Computed values

[PET-OMat-S (machine-learned potential)] monoclinic W₄TaGe₃Si₇ (Cm): formation energy from the elements = -0.21 eV/atom